Calculated properties

* YNiPd (Imma): r²SCAN bulk modulus B0 130 GPa
* Ir(SH)S (P21/m): r2SCAN+rVV10 electron effective mass at 6° from the c axis 0.30 mₑ, b-axis electron effective mass 0.67 mₑ, conduction-band effective mass 6° off the bc-plane normal 1.1 mₑ
* Ir4Sn3Ge (Pm): r²SCAN average Bader charge of Ir -0.83 e, average Bader charge of Sn 0.92 e, average Bader charge of Ge 0.58 e
* Zr3NiPtAuAl3 (P-6): r²SCAN mean atomic volume 17.4 A^3/atom
* Ba3Ir2Ga (P21/c), 193Ir Mössbauer spectrum: r²SCAN site-averaged isomer shift δIS (rel. to Ir metal) 1.84 mm/s
* RuBi4I2 (I4/m): r2SCAN+rVV10 mean atomic volume 34.3 A^3/atom
* YCo4B (P6/mmm): r²SCAN bare intraband plasma frequency ħω_p 3.30 eV, minimum unscreened ħω_p over polarizations 2.79 eV, energy of the lowest plasmon mode 9.20 eV, localized surface plasmon resonance quality factor −ε1/ε2 at 633 nm 0.27, solar absorptance αs (opaque) 39 %, fraction of daylight transmitted by a 10-nm-thick film 23 %
* Ca2CuZn (P4/mmm): r²SCAN mean Bader atomic volume of calcium 15.1 Å^3, mean Bader atomic volume of copper 30.6 Å^3, mean Bader atomic volume of zinc 32.0 Å^3
* PdAu2Sn3 (R-3c): r²SCAN per-atom electron population of the occupied Pd(4d) states 9.3, mean energy of the filled palladium 4d states measured from the Fermi level -3.37 eV, per-atom electron population of the occupied Au(5d) states 9.6, mean energy of the filled gold 5d states measured from the Fermi level -5.30 eV, per-atom electron population of the occupied Sn(5s) states 1.6, mean energy of the filled tin 5s states measured from the Fermi level -7.27 eV
* Zr6PdTe2 (P-62m): r²SCAN mean atomic volume 21.9 A^3/atom
* Zr4MoRu3 (P4/mmm): r²SCAN mean atomic volume 17.6 A^3/atom
* KFe2PdBr8 (Cm): r2SCAN+U+rVV10 shifted to the HSE06 gap computed excess of the optical onset over the energy gap 0.04 eV, direct absorption onset at α = 10 μm⁻¹ 1.79 eV, direct optical absorption coefficient α at λ = 589 nm 12 per μm, ideal solar cell efficiency for a 0.5 μm thick absorber with direct absorption only 30.9 %
* K3MoF7 (Cm): r2SCAN+U Curie temperature (Tc) 0.19 K, magnetic transition temperature from mean-field theory (MFT) 0.33 K, Curie-Weiss temperature θCW 0.33 K, spin-wave bandwidth 0.18 meV
* P2Se3 (diphosphorus triselenide) (P2_1/c): r2SCAN+rVV10 G 12.4 GPa, E 30.7 GPa, Poisson's ratio 0.24, mass per unit volume 3.93 g/cm³, B 14.2 GPa, universal anisotropy factor AU 5.3
* KInPu2Cl8 (P2/m): r2SCAN+U energy above the ground-state hull 69 meV atom⁻¹, mass per unit volume 3.79 g/cm³
* NbVCl6 (P-31m): r2SCAN+U+rVV10 principal EFG component Vzz at the Nb site -16.8 ×10²¹ V/m², asymmetry parameter of the electric field gradient at Nb 0.00, magnitude of CQ(Nb) 130 MHz, highest nuclear quadrupole resonance frequency of niobium 21.7 MHz, principal EFG component Vzz at the V site -0.25 ×10²¹ V/m², asymmetry parameter of the electric field gradient at V 0.00
* Na2BiScO4 (P2/m): r²SCAN effective hole mass parallel to a 0.41 mₑ, hole effective mass along b 2.2 mₑ, effective mass of holes along c* 16 mₑ
* Ta3Cr3C (Fd-3m): r²SCAN mean atomic volume 13.4 A^3/atom
* CaMg2BiAs (P3m1): r2SCAN+rVV10 hole effective mass in the ab plane 0.35 mₑ, hole mass parallel to the c-axis 1.1 mₑ
* CoMnSc2O6 (P2_1/c): r2SCAN+U Curie-Weiss temperature θCW 58 K
* Sr2GaRuO6 (Fm-3m): r²SCAN per-atom electron population of the occupied O(2p) states 5.1, centroid of the occupied O 2p PDOS (E_VBM = 0) -3.01 eV
* β-rubidium carbonate: r²SCAN hole effective mass along b 4.1 mₑ, hole mass parallel to the c-axis 5.4 mₑ
* SrAlF5 (strontium aluminum fluoride) (P2_12_12_1): r²SCAN electron density-of-states effective mass 0.52 mₑ, NC (300 K) 9.4e+18 cm^-3, energy separation to the next conduction band 0.74 eV, mh* 7.9 mₑ, hole DOS effective mass 7.8 mₑ, NV (300 K) 5.4e+20 cm^-3
* Ti2TaRh3 (P4/mmm): r²SCAN bare intraband plasma frequency ħω_p 5.00 eV, minimum unscreened ħω_p over polarizations 4.80 eV, energy of the lowest plasmon mode 12.09 eV, solar absorptance αs (opaque) 40 %, fraction of daylight transmitted by a 10-nm-thick film 19 %, hyperbolic spectral bandwidth Δ(ħω) 0.00 eV
* ScNi2Si3 (I4/mmm): r²SCAN density of states at the Fermi energy 0.37 per eV per atom
* Zr2Ti3Sn4 (P2_1/c): r²SCAN Ti–Sn nearest-neighbor distance 2.69 Å, Zr–Sn nearest-neighbor distance 2.93 Å
* V2Fe3Pt4 (C2/m): r²SCAN G 96.9 GPa, E 251 GPa, Poisson's ratio 0.29, mass per unit volume 13.9 g/cm³, B 203 GPa, universal anisotropy factor AU 0.95
* SiO2 (silicon dioxide) (I-43m): r²SCAN energy separation between the two highest valence bands 0.00 eV
* Ta2MoMn (Pmma): r²SCAN elastic tensor component C44 79.9 GPa, elastic tensor component C55 140 GPa, elastic tensor component C66 92.4 GPa
* Ag3ThI2Cl6 (C2/m): r2SCAN+rVV10 mean atomic volume 28.5 A^3/atom
* K2LiAsBr6 (R-3): HSE computed Eg (direct) 3.56 eV, computed band gap including spin-orbit coupling 3.25 eV
* Na3PaPu2Se6 (C2/m): r2SCAN+rVV10 enthalpy of formation -1.70 eV atom⁻¹